{"formula": "Pbcn GeO2 (110) slab model (α-PbO2 prototype, 2 cation layers, no substrate)", "case": "clean slab, indexed to a 4.3 × 5.3 × 4.8 Å bulk cell", "xc": "r2SCAN on r2SCAN+rVV10 geometries", "remark": "not checked against measurements", "surface energy γ (mean of both faces) [J/m^2]": 1.3, "energy relative to bulk rutile (P42/mnm) [meV per cation]": 779.6, "ΔE_bulk of the parent crystal vs. rutile (P42/mnm) [meV per cation]": 108.8, "absolute vacuum-level difference between the two surfaces [eV]": 0.00}
{"formula": "unsupported 2-cation-layer ZrO2 (001) slab cleaved from the tetragonal P42/nmc phase", "case": "2 adsorbed H2O per face per 26 Å² surface unit cell, indices based on a 3.6 × 3.6 × 5.2 Å unit cell", "xc": "LDA on r2SCAN+rVV10 geometries", "remark": "the same calculation in r2SCAN+rVV10 missed its lab check; it may have no barrier to the lower form; only metastable", "surface energy γ (mean of both faces, relative to the crystal and free H2O at 0 K) [J/m^2]": -0.5}
{"formula": "freestanding Hf0.5Zr0.5O2 membrane with (101) faces and 12 cation layers, derived from the centrosymmetric Pbcn polymorph", "case": "indices defined for lattice constants 4.9, 5.7, 5.2 Å, hafnium and zirconium occupying alternate planes, nothing adsorbed", "xc": "r2SCAN on r2SCAN+rVV10 geometries", "remark": "not checked against measurements; it may have no barrier to the lower form; only metastable", "surface energy γ (mean of both faces) [J/m^2]": 1.6, "excess energy over the monoclinic bulk crystal (space group P21/c) [meV per cation]": 446.6, "absolute vacuum-level difference between the two surfaces [eV]": 0.07}
{"formula": "W(312) surface", "sg": "Im-3m", "case": "stepped surface with (211) terraces, unreconstructed", "xc": "LDA on rescaled PBEsol geometries", "remark": "not checked against measurements", "surface energy γ [J/m^2]": 3.9, "observed": "W (Im-3m): mean surface energy 2.9 J/m²"}
{"formula": "unsupported (10-10) film of hexagonal (P-3m1) La2O3, 4 cation layers thick", "case": "2 H2O adsorbed per side per 48 Å², (2×1) surface unit cell, indices of the 3.9 × 3.9 × 6.1 Å bulk cell", "xc": "one-shot HSE06 on r2SCAN+rVV10 orbitals and geometries", "remark": "the same calculation in r2SCAN+rVV10 missed its lab check", "surface energy γ (mean of both faces, relative to the crystal and free H2O at 0 K) [J/m^2]": -0.1}
{"formula": "a free-standing (100) film of 8 cation layers cut from rock salt (Fm-3m) AlN", "case": "2×2 cell, with 2 H2O taken up on each face per 32 Å² cell", "xc": "one-shot HSE06 on r2SCAN+rVV10 orbitals and geometries", "remark": "the same calculation in r2SCAN+rVV10 missed its lab check; it may have no barrier to the lower form; only metastable", "surface energy γ (mean of both faces, relative to the crystal and free H2O at 0 K) [J/m^2]": -0.5, "mean H2O uptake energy per molecule, relative to the adsorbate-free film (negative if downhill) [eV]": -2.043}